DFT results

[PBE] +1.5%-strained, O-bridged dimer structure HO–Si–O–Si–CCH: steric and strain contribution to the energy = -0.09 eV per dimer
[PBE] F–Si–O–Si–CH3 dimer configuration under +1% strain: steric and strain contribution to the energy = 0.02 eV per dimer, IE = 4.91 eV
[PBE] H3CO–Si(O)(O)–Si–Cl dimers at −0.5% strain: steric and strain contribution to the energy = 0.75 eV per dimer, IE = 4.49 eV
[PBE] surface composed of H3CO–Si–O–Si–OH dimers: steric and strain contribution to the energy = -0.41 eV per dimer
[PBE] H2N–Si(CH2)–Si–H dimers at +1.5% strain: steric and strain contribution to the energy = 1.07 eV per dimer